Computed values

Formula  System  Theory  Remark  Result
bilayer of a-Al2O3 on top of a-InGa3Zn2O8  O vacancy (charge +2; 1.9 Å into the amorphous Al2O3 from the interface; nearest its centre are O at 2.0 Å, Al at 2.2 Å and Al at 2.3 Å) in a stack  PBEsol on HSE06 geometries  atoms' shifts narrowly missed their lab check; one small model of the interface  initial-state O 1s binding energy shift due to the defect, for a single atom 2.0 Å from the defect centre 0.92 eV; initial-state Al 2p binding energy shift due to the defect, for a single atom 2.2 Å from the defect centre 1.11 eV; initial-state Al 2p binding energy shift due to the defect, for a single atom 2.3 Å from the defect centre 0.76 eV; initial-state O 1s binding energy shift due to the defect, for a single atom 2.5 Å from the defect centre 0.97 eV; initial-state O 1s binding energy shift due to the defect, for a single atom 2.7 Å from the defect centre 1.12 eV; defect-induced O 1s BE shift without final-state effects (one atom 2.8 Å from the defect center, lower signed value of the 2 site types there) 0.76 eV
bilayer of a-HfO2 on top of a-InGaZnO4  interstitial O (charge +1; spin moment 1 μB; 4.2 Å into the amorphous HfO2 from the interface; nearest its centre are O at 0.0 Å, O at 1.3 Å and Hf at 2.4 Å) in a stack  PBEsol on HSE06 geometries  atoms' shifts narrowly missed their lab check; one small model of the interface; includes a wider rearrangement of the stack; atoms move off their sites  defect-induced O 1s BE shift without final-state effects (one atom 3.8 Å from the defect center, lower signed value of the 2 site types there) -0.06 eV; defect-induced initial-state O 1s binding-energy shift for one atom 3.8 Å from the defect center (higher-valued of 2 site types at that distance) 0.28 eV; initial-state O 1s binding energy shift due to the defect, for a single atom 3.9 Å from the defect centre 0.08 eV
SiO2/GaN (polar faces)  O vacancy (charge 0; 4.1 Å into the amorphous SiO2 from the interface at the N face (000-1) of GaN; nearest its centre are Si at 1.2 Å, Si at 1.5 Å and O at 2.1 Å) in a stack  PBEsol on HSE06 geometries  atoms' shifts narrowly missed their lab check; one small model of the interface  defect-induced initial-state O 1s binding-energy shift for one atom 2.6 Å from the defect center (higher-valued of 2 site types at that distance) 0.03 eV; initial-state O 1s binding energy shift due to the defect, for a single atom 2.8 Å from the defect centre 0.10 eV; initial-state Si 2p binding energy shift due to the defect, for a single atom 3.2 Å from the defect centre 0.06 eV; initial-state Si 2p binding energy shift due to the defect, for a single atom 3.3 Å from the defect centre -0.04 eV; initial-state Si 2p binding energy shift due to the defect, for a single atom 3.5 Å from the defect centre 0.05 eV; initial-state O 1s binding energy shift due to the defect, for a single atom 3.5 Å from the defect centre -0.04 eV
bilayer of a-HfO2 on top of a-In2O3  O vacancy with 2 N in place of 2 O beside it (charge +6; 0.7 Å into the amorphous In2O3 from the interface; nearest its centre are O at 1.1 Å, Hf at 1.2 Å and N at 2.1 Å) in a stack  PBEsol on HSE06 geometries  atoms' shifts narrowly missed their lab check; one small model of the interface; includes a wider rearrangement of the stack; an unsure alignment; atoms move off their sites; the defect has rebonded away from its first site  initial-state O 1s binding energy shift due to the defect, for a single atom 1.1 Å from the defect centre 1.48 eV; initial-state Hf 4f binding energy shift due to the defect, for a single atom 1.2 Å from the defect centre 0.45 eV; initial-state O 1s binding energy shift due to the defect, for a single atom 2.5 Å from the defect centre 0.07 eV; initial-state O 1s binding energy shift due to the defect, for a single atom 2.6 Å from the defect centre 0.42 eV; initial-state O 1s binding energy shift due to the defect, for a single atom 2.7 Å from the defect centre 2.19 eV; initial-state In 3d binding energy shift due to the defect, for a single atom 2.8 Å from the defect centre 0.81 eV